First-principles data

K2Mg3GeP4 (C222)
functional: DFT-r2SCAN
calculated density: 2.346 g/cm3
average distance from each atom to its closest neighbor: 2.665 angstrom
unit-cell parameter a: 5.935 angstrom
cell parameter along the b axis: 13.94 angstrom
lattice parameter c: 5.949 angstrom
avg. NN distance at the Ge site (4 neighbors): 2.401 angstrom

Pt2Mo-type VNi2, +0.8% biaxial strain in the (010) plane
functional: DFT-PBEsol
remark: without LO-TO splitting
highest-frequency Γ mode without LO–TO splitting: 275 cm⁻¹